MoFe₂Ni₅ (space group No. 139) by r²SCAN (remark: doubtful) => enthalpy of formation 0.1 eV/atom
Ca₃GeO₅ (space group No. 215), lattice parameters set to Sr₃GeO₅ values by GGA-PBEsol => electron effective mass 0.39 m_0